Crystal, Symmetry, Case, Method, Result, experimental value
NaVAs, P4/nmm, -, r2SCAN meta-GGA, largest atomic moment 1.55 μB; magnetisation 0.00 T; size of the spin polarisation at Fermi level 0.0 %; lead of parallel spins over the best other order -137.6 meV per magnetic atom, -
cubic Li3Bi, Fm-3m, start: HSE06, G0W0 from HSE06, least direct gap by G0W0 from HSE06 2.01 eV; excess of the least direct gap over the band gap by G0W0 from HSE06 0.79 eV, -
monoclinic Na3Ni2AlO6, No. 12, -, r2SCAN+U, net moment 0.0 μB per atom, -
triclinic Cs3MnFeS4, No. 1, -, GGA-PBE, density 3.41 g/cm³; cohesive energy 3.56 eV/atom, -
monoclinic cesium fluorochromate (CsCrO3F), No. 9, -, r2SCAN meta-GGA, electronic permittivity by r2SCAN 2.53, -
hexagonal cesium lithium sulfate (CsLiSO4), No. 173, -, r2SCAN0, net moment 0.0 μB per atom, -
NbBr5, C2/m, -, r2SCAN meta-GGA, energy of formation -1.0 eV per atom, NbBr5 (phase not stated): formation enthalpy -556.4 kJ/mol (298 K)
CsLi3Hg2S4, I-4m2, -, r2SCAN meta-GGA, density 4.91 g/cm³; energy above competing phases 37 meV/atom; cohesive energy 2.80 eV/atom, -